Computed values

[r2SCAN meta-GGA] rhombohedral Na₂PbMnBr₆ in R3, neutral antisite Pb on the Br sublattice (site 2 of 2), 30-atom cell, from the pure elements: E_f = 4.3 eV
[rMGGAC] trigonal Nb₆FeAs₂ in P31m: average DOS within approximately ±0.4 eV of the Fermi level = 0.646 states/eV per atom
[HSE06 hybrid DFT] orthorhombic Y₄CBiSb in Cmcm: average volume per atom = 26 A^3/atom
[MS-B86bl] rocksalt americium phosphide, (0 0 1) slab, 11.2 Å film (remark: doubtful: it includes the strain energy of another functional's geometry): surface energy = 0.8 J/m²
[MS-PBEl] hexagonal Sc₃Pd₂Al₃Ga in P6̄ (remark: doubtful: it includes the strain energy of another functional's geometry): ΔH_f = -0.8 eV atom⁻¹
[PET-OMat-S (machine-learned potential)] orthorhombic InGa₂NAs₂ in Imm2: modulus of rigidity (Hill average) = 37.95 GPa, Hill-averaged Young's modulus = 97.11 GPa, ν_H = 0.280, Vickers hardness (empirical model) = 5.730 GPa
[HSE06 hybrid DFT] Sc5In3N8 in Pmmm: calculated maximum bandgap in the neighbourhood of the Fermi energy = 1.847 eV, calculated HOMO-LUMO gap = 1.847 eV
[r2SCAN meta-GGA] zincblende lithium chloride, Pb-for-Li substitution, 1 in 27: calculated maximum bandgap in the neighbourhood of the Fermi energy = 4.120 eV, calculated HOMO-LUMO gap = 0.000 eV; vs measured: undoped LiCl (rock salt, Fm-3m): band gap = 9.4 eV (mostly low-temperature values)
[DFT (PBEsol)] orthorhombic BaAg₂HfSe₄ in I222, (1 0 0) slab, 10.0 Å film: CBM depth below vacuum = 4.9 eV
[vdW-DF3-opt2] MgYZn in P-62m: average DOS within approximately ±0.2 eV of the Fermi level = 0.811 states/eV per atom
[rMS-RPBEl] PtPd3Sb in C2/m, neutral Pt vacancy, 30-atom cell: average DOS within approximately ±0.4 eV of the Fermi level = 0.667 states/eV per atom
[r2SCAN+D3(BJ)-ATM] monoclinic Ga₄Al₂P₃Sb₃ in Pm, neutral missing Sb atom (next to 1 Al and 3 Ga), 24-atom cell (remark: doubtful): total spin moment per cell = 0.481 μ_B, highest spin moment of any atom = 0.062 μ_B
[OFR2] cubic LaAg₅ in F4̄3m, neutral missing La atom, 24-atom cell: average DOS within approximately ±0.4 eV of the Fermi level = 0.486 states/eV per atom
[HSE06 hybrid DFT] HfNiP in Pnma, (010) surface, 7.3 Å film: average DOS within approximately ±0.2 eV of the Fermi level = 0.627 states/eV per atom
[r2SCAN+D3(BJ)] triclinic CuZn₂P₂O₈ in P1̄, (0 0 1) slab, 6.1 Å film: magnetic moment per atom = 0.1 μB/atom
[r2SCAN meta-GGA] orthorhombic Rb₃KC₄O₄ in Amm2: average volume per atom = 18 A^3/atom
[HSE06 hybrid DFT] trigonal Pb₃Se₂Te in P3̄m1, (112̄0) slab, 8.8 Å film: CBM depth below vacuum = 3.5 eV
[DFT (PBEsol)] Y5Ag2In in I4/mcm, Mg substituting for In, 1 in 4: substitution energy = 1.3 eV
[HSE06 hybrid DFT] monoclinic CsAlTe₂ in C2, As-for-Te substitution (4-fold site), 1 in 16 (remark: doubtful: it includes the strain energy of another functional's geometry): substitution energy = 1.6 eV
[DFT-LDA] Au₂Cu₈Ge, (100) slab, about 13 Å thick (on the ordered crystal's own axes), with Pt for the outermost Au: average DOS within approximately ±0.2 eV of the Fermi level = 0.344 states/eV per atom
[SOGGA] Hf2Zr3N4 in P-3m1, neutral Zr vacancy (3-fold site), 36-atom cell: average DOS within approximately ±0.4 eV of the Fermi level = 0.451 states/eV per atom
[r2SCAN meta-GGA] cubic silver tetracyanoborate in P4̄3m, Al-for-Ag substitution, 1 in 4: lattice parameter a = 5.620 Å, mean distance between the dopant and its 4 nearest neighbours = 1.830 Å, change in average atomic volume = -6.318 %
[DFT (PBEsol)] hexagonal MgCu₅ in P6/mmm, neutral missing Mg atom, 36-atom cell: average DOS within approximately ±0.4 eV of the Fermi level = 0.329 states/eV per atom
[r2SCAN meta-GGA] tetragonal MgCoGe in P4/nmm, (1 0 0) slab, 9.6 Å film: WF = 4.3 eV